* reaction MoCl5* + SiH3* → MoCl4* + SiH3Cl* on Si-terminated hexagonal MoSi2(10-11): r²SCAN+rVV10//rev-vdW-DF2 (remark: this method puts whole depositions too far uphill; the surface itself rearranges) ΔE of reaction with adsorbates at infinite separation 0.74 eV
* bare Mo(110), reaction [C4H9S]* + GaCl3 → Cl* + [C4H9S]GaCl2* at a full inhibitor layer of butanethiol (bound by BuSH → C4H9S* + ½ H2; 5.9 per nm²), less one molecule per cell,, 1.54 nm² cell: rev-vdW-DF2//r²SCAN+rVV10 (remark: not checked against measurements; other bonds change too) final-state energy with products adsorbed, relative to reactants at infinite separation -2.77 eV, E(separated products) − E(separated reactants) 0.34 eV
* the reaction Al(CH3CH(CH2)CH3)2Cl* → Al(CH3CH(CH2)CH3)2* + Cl* on Al-terminated Al3Ti(110): RPBE//rev-vdW-DF2 (remark: this method puts whole depositions too far uphill) ΔE of reaction with adsorbates at infinite separation -0.18 eV
* SiI3CH2CHCH2* → CH2CHCH2* + SiI3* on Si-terminated IrSi(011) (lattice parameters b < a < c): optB88-vdW//rev-vdW-DF2 (remark: not checked against measurements) ΔE of reaction with adsorbates at infinite separation -1.37 eV
* the reaction Al(Me-amd)(CH3)* → Al(Me-amd)* + CH3* on Al/Ni-terminated NiAl(110), Me-amd: N,N'-dimethylacetamidinate: RPBE//rev-vdW-DF2 (remark: this method puts whole depositions too far uphill) ΔE of reaction with adsorbates at infinite separation 0.31 eV
* bare Ru(0001) slab, reaction HfCp(NMe2)3 → C11H22HfN3* + H* (by C-H scission; HfCp(NMe2)3 = (cyclopentadienyl)tris(dimethylamido)hafnium) at a full inhibitor layer of benzaldehyde (bound by benzaldehyde → C7H5O* + ½ H2; 2.5 per nm²), slab cell with a surface area of 1.57 nm²: rev-vdW-DF2//r²SCAN+rVV10 (remark: not checked against measurements; a product has no bond to the surface, and might desorb) final-state energy with products adsorbed, relative to reactants at infinite separation -0.04 eV
* SiH3F* → SiH2F* + H* on the Si/Ti-terminated C54-TiSi2(131) surface (lattice parameters a < b < c): r²SCAN+rVV10//rev-vdW-DF2 (remark: not checked against measurements) ΔE of reaction with adsorbates at infinite separation -0.60 eV
* Hf–H bond cleavage HfH* → Hf* + H* on the Hf/N-terminated (100) face of HfN: r²SCAN+rVV10//rev-vdW-DF2 (remark: this method puts whole depositions too far uphill; the program warned about an electronic state) ΔE of reaction with adsorbates at infinite separation 0.60 eV
* (110)-oriented silicon terminated with one hydrogen per topmost surface atom, reaction Si-H* + PCl3 → Si-Cl* + PHCl2, slab cell with a surface area of 1.25 nm²: HSE06-D3(BJ)//r²SCAN+rVV10 (remark: not checked against measurements) final-state energy with products adsorbed, relative to reactants at infinite separation -1.00 eV, E(separated products) − E(separated reactants) -0.66 eV, by-product desorption energy 0.34 eV
* Cl-transfer step from adsorbed BHCl2 to the Ir(111) surface, BHCl2* → BHCl* + Cl*: r²SCAN+rVV10//rev-vdW-DF2 (remark: not checked against measurements) ΔE of reaction with adsorbates at infinite separation -0.49 eV
* the reaction Ta(CH3CH(CH2)CH3)Br4* + H* → TaBr4* + CH3CH(CH3)CH3* on Al-terminated Al3Ta(110): RPBE//rev-vdW-DF2 (remark: this method puts whole depositions too far uphill) ΔE of reaction with adsorbates at infinite separation -1.89 eV
* bare W(110), reaction Hf(OtBu)4 → C16H35HfO4* + H* (by C-H scission; Hf(OtBu)4 = tetrakis(tert-butoxo)hafnium), 1.48 nm² cell: r²SCAN+rVV10 (remark: not checked against measurements) final-state energy with products adsorbed, relative to reactants at infinite separation -4.15 eV
* reaction Rh(C2H4)2(acac)* + H* → Rh(C2H4)2* + Hacac* on Rh(211), Hacac: acetylacetone (enol), acac: acetylacetonate: r²SCAN+rVV10//rev-vdW-DF2 (remark: this method puts whole depositions too far uphill; a pose with a barely broken bond is lower; the slab's lower magnetic state isn't used) ΔE of reaction with adsorbates at infinite separation -1.12 eV
* elementary step Al(CH3)Cl* + * → AlCl* + CH3* on Cu(111): rev-vdW-DF2 (remark: this method puts whole depositions too far uphill) ΔE of reaction with adsorbates at infinite separation 0.50 eV
* amorphous silicon nitride with excess silicon and 13 at.% incorporated H (SiN:H, simulated as Si52N56H16), reaction Si-H + H2O → Si-OH + H2 of one molecule with one Si-H bond, at one 1.49 Å bond picked for a low transition state and for a low product, with the attacked Si bonded to 2 H and 2 N, and the leaving H to 1 Si: rev-vdW-DF2 on r²SCAN+rVV10 geometries (remark: the same calculation in r2SCAN+rVV10 missed its lab check on reaction energies; the glass is a bond-switching model) ΔE_rxn (vs. free molecule + empty glass, by-product removed to the gas phase, negative = favourable) -1.27 eV
* the reaction NbCl5* + SiH3* → NbCl4* + SiH3Cl* on Si-terminated NbSi2(10-12): RPBE//rev-vdW-DF2 (remark: this method puts whole depositions too far uphill) ΔE of reaction with adsorbates at infinite separation -0.14 eV
* amorphous organosilicate dielectric (SiCOH) containing one -CH3 group per silicon atom (simulated as Si22C22O33H66), reaction Si-CH3 + HF → Si-F + CH4 of one molecule with one Si-CH3 bond, one bond selected for low ETS, r = 1.86 Å, θ(Si–C–X) = 110°/111°/112°, nearest neighbors of attacked Si: 2 O and 2 C, of leaving C: 3 H and 1 Si: PBE0-D3(BJ) on r²SCAN+rVV10 geometries (remark: the same calculation in r2SCAN+rVV10 missed its lab check on reaction energies; the glass is a bond-switching model) ΔE_rxn (vs. free molecule + empty glass, by-product removed to the gas phase, negative = favourable) -1.52 eV
* CH2CHCH2* → CH2CH* + CH2* on Si-terminated PtSi(011) (lattice parameters b < a < c): optB88-vdW//rev-vdW-DF2 (remark: not checked against measurements) ΔE of reaction with adsorbates at infinite separation 0.74 eV
* reaction Co(Cp)* → Co* + (Cp)* on Co/Si-terminated CoSi(100): r²SCAN+rVV10//rev-vdW-DF2 (remark: this method puts whole depositions too far uphill; the energy of spin polarization is rev-vdW-DF2's; the slab's lower magnetic state isn't used) ΔE of reaction with adsorbates at infinite separation 1.93 eV
* the reaction Ru(CH2C(CH)CH2)* → Ru* + CH2C(CH)CH2* on Ru/Si-terminated CsCl-type RuSi(110): optB88-vdW//rev-vdW-DF2 (remark: this method puts whole depositions too far uphill) ΔE of reaction with adsorbates at infinite separation 1.11 eV
* IrF6* + AlCl2* -> IrF5* + AlCl2F* on Al/Ir-terminated IrAl (110): r²SCAN+rVV10//rev-vdW-DF2 (remark: this method puts whole depositions too far uphill; the surface itself rearranges) ΔE of reaction with adsorbates at infinite separation -2.80 eV
* amorphous HfO2 with 6.7 OH per nm², reaction O-H* + HfI4 → O-HfI3* + HI at a full inhibitor layer of butanethiol (bound by BuSH + OH* → C4H9S* + H2O; 3.3 per nm²), less one molecule per cell,, 1.19 nm² cell: rev-vdW-DF2//r²SCAN+rVV10 (remark: not checked against measurements; one patch of a glass that a learned potential made) final-state energy with products adsorbed, relative to reactants at infinite separation -0.81 eV
* a-SiO2 with 4.1 Si-CH3 groups/nm², etch step (*O)3Si(CH3) + HCl(g) → (*O)2SiCl(CH3) + *OH (HCl breaking the Si-O back bond), Si center with bond distances of 1.62, 1.64 and 1.67 Å to O and 1.85 Å to C before reaction, 1.62 Å bond cleaved, 1.45 nm² simulation cell: HSE06-D3(BJ)//r²SCAN+rVV10 with a CCSD(T) cluster correction (remark: not checked against measurements; may include the release of crowding strain; one patch of a glass that a learned potential made; one site of one small amorphous model) relative energy of the product (separated reactants = 0) 0.71 eV
* surface decomposition of HN(CH3)2* to N(CH3)2* + H* on the Si termination of TaSi2(10-12): optB88-vdW//rev-vdW-DF2 (remark: not checked against measurements) ΔE of reaction with adsorbates at infinite separation -0.44 eV
* a-Si3N4 with an areal density of 4.3 per nm² for NH2 and 4.3 per nm² for NH, reaction N-H* + PCl3 → N-PCl2* + HCl, slab cell with a surface area of 1.16 nm²: r²SCAN+rVV10 (remark: not checked against measurements; its edge-sharing tetrahedra may be unusually reactive; one patch of a glass that a learned potential made; the adsorbed by-product has given its proton to another atom; the slab has a lower form) final-state energy with products adsorbed, relative to reactants at infinite separation -2.02 eV, by-product desorption energy 1.32 eV
* bond scission in Mo(NH)(PF3)* to give Mo(NH)* and PF3* on a β-Mo2N(001) slab terminated by Mo and N atoms: RPBE//rev-vdW-DF2 (remark: this method puts whole depositions too far uphill; the program warned about an electronic state) ΔE of reaction with adsorbates at infinite separation 0.26 eV
* amorphous InGaZnO4 with a surface OH concentration of 6.9 per nm², reaction O-H* + Hf(NMe2)4 → O-Hf(NMe2)3* + HNMe2 (first ligand exchange), lateral cell area of 1.16 nm²: RPBE//r²SCAN+rVV10 (remark: not checked against measurements; one patch of a glass that a learned potential made) E(separated products) − E(separated reactants) -0.67 eV, energy of the separated products relative to the separated reactants, at the best site found -0.37 eV, reaction energy ΔE, separated reactants → adsorbed products (before desorption) -0.18 eV, product desorption energy -0.49 eV
* hydrogenated amorphous silicon carbonitride (a-SiCN:H, 39 at.% H, Si36N22C28H54 cell), reaction Si-H + NH3 → Si-NH2 + H2 of one molecule with one Si-H bond, one representative 1.49 Å bond, attacked Si coordinated by 2 H and 2 C, leaving H by 1 Si: rev-vdW-DF2 on r²SCAN+rVV10 geometries (remark: the same calculation in r2SCAN+rVV10 missed its lab check on reaction energies; the glass is a bond-switching model; includes a lasting rearrangement of the glass) ΔE_rxn (vs. free molecule + empty glass, by-product removed to the gas phase, negative = favourable) -0.35 eV
* reaction (Cp)* → cyclo[CCHCHCHCH]* + H* on Ni-terminated δ-Ni2Si(100) (axes b < a < c): optB88-vdW//rev-vdW-DF2 (remark: not checked against measurements) ΔE of reaction with adsorbates at infinite separation 0.74 eV
* otherwise bare Si(001)-(2×1) with one Ge atom immediately beneath the site, reaction SiH2* → SiH* + H* (decomposition of an adsorbed fragment; the group's H moves to a surface Si atom that is bonded to its site) bridging neighbouring atoms of two dimers in one row (Si and Si), lateral cell area of 2.36 nm²: RPBE//r²SCAN+rVV10 (remark: not checked against measurements; a state with two lone dangling bonds may have a lower, spin-polarized form) reaction energy ΔE 0.15 eV
* amorphous phase of HfSiO4, reaction Si-O + H2 → Si-H + H-O of one molecule with one Si-O bond, one typical bond, r(Si–O) = 1.65 Å, CN(attacked Si) = 4 O, CN(leaving O) = 1 Si + 2 Hf, θ at O = 95°, 127° relative to the bond: PBE0-D3(BJ) on r²SCAN+rVV10 geometries (remark: the same calculation in r2SCAN+rVV10 missed its lab check on reaction energies; a learned potential made the glass; other bonds change too; the search is unsure in glasses with a metal) reaction energy ΔE referenced to the isolated molecule and the bare glass, negative if favorable 1.30 eV
* surface decomposition of HCO* to CO* + H* on the Si termination of NiSi2(111): rev-vdW-DF2 (remark: not checked against measurements) ΔE of reaction with adsorbates at infinite separation 0.52 eV